Calculated properties

Crystal  Space group  Case  Theory  Remark  Result
hexagonal nickel monoselenide (10-10) surface  P6_3/mmc  6.3 Å thick layer  DFT-r2SCAN  -  average DOS within approximately ±0.2 eV of the Fermi level 0.551 states/eV per atom
In3GaSe2S2  Pm  -  HSE06+D3(BJ)-ATM  -  theoretical electronic band gap 1.32 eV
CoPt3Pd8Ni4  R3m  -  MACE-MPA-0 (machine-learned potential)  -  arithmetic mean of the Voigt and Reuss shear moduli 63.14 GPa; Young's modulus E in the Hill approximation 169.9 GPa; C11 299.6 GPa; C12 142.6 GPa; C13 119.9 GPa; C33 291.4 GPa
TiPd4Te6Se4  P3m1  I on the Te site (I_{Te}) (site 1 of 6), x_I = 16.7%  r2SCAN+rVV10  -  average DOS within approximately ±0.4 eV of the Fermi level 0.528 states/eV per atom
Hf3Zr3CN5  P2/m  neutral Zr vacancy (next to 6 N), 24-atom cell  DFT-PBEsol  -  mean outward displacement of first-shell atoms from the defect site 0.075 Å; largest atomic shift in the host crystal 0.081 Å
Hg2SSe (11-20) surface  P3m1  8.5 Å thick layer  SCAN  -  EA 4.68 eV
InGa2PAs2 (11-20) surface  P3m1  8.2 Å thick layer  DFT-PBE  -  EA 3.90 eV
NbAsP  C2/m  (100) surface, 16.1 Å film  DFT-r2SCAN  -  theoretical electronic band gap 0.00 eV
In3AlN4  Pm  -  GFN1-xTB (tight binding)  -  V/N 16.0 Å³/atom
HfNbCN (11-20) surface  R3m  4.8 Å thick layer  DFT-PBEsol  doubtful  average DOS within approximately ±0.2 eV of the Fermi level 0.436 states/eV per atom
NbSiAs  P4/nmm  -  DFT-r2SCAN  -  average DOS within approximately ±0.2 eV of the Fermi level 0.189 states/eV per atom
MgHg2S3 (11-20) surface  P3m1  4.1 Å thick layer  DFT-PBEsol  -  γ_surf 0.29 J m⁻²
Ge5Si7  P3m1  neutral Ge-site vacancy (V_{Ge}) (site 1 of 5), 36-atom simulation cell  DFT-r2SCAN  doubtful: the moment doesn't fit the electron count, so bands are partly filled on this k-mesh  theoretical E_LUMO − E_HOMO 0.000 eV
Ga3AsSb2  P3m1  Sn substituting for Ga (next to 4 Sb), 1 in 12  DFT-PBE  -  length of lattice vector a 4.334 Å; cell parameter along the c axis 10.62 Å; average distance from the dopant site to its 4 nearest neighbors 2.840 Å; relative change in volume per atom 3.002 %
MoSeTe  P-6m2  -  HSEsol  -  theoretical largest energy gap near the Fermi level 0.996 eV; theoretical E_LUMO − E_HOMO 0.996 eV
AlBN2  Cm  -  revPBE+D3(BJ)  doubtful: it includes the strain energy of another functional's geometry  formation enthalpy -1.16 eV/atom